At the PET-OMat-S (machine-learned potential) level, neutral Alᵢ in InGaAlP₃ (space group No. 156) (24-atom simulation cell, with respect to the elemental phases) shows a defect formation energy of 2.6 eV.

According to optB88-vdW, neutral V_N (next to 3 Hf and 3 Zr) in HfZrTiN₃ (space group No. 156) (24-atom simulation cell, with respect to the elemental phases) (remark: doubtful: it includes the strain energy of another functional's geometry) has a defect formation energy of 3.9 eV.

At the PBE level, neutral V_Si in zinc-blende Si₀.₅Ge₀.₅ (54-atom host supercell, Si-rich regime) (remark: doubtful: it includes the strain energy of another functional's geometry) shows a defect formation energy of 1.8 eV.

According to PBE, a neutral Zn vacancy in Ag6ZnIn (space group P4/mmm) (32-atom cell, from the pure elements) has a defect formation energy of 0.8 eV.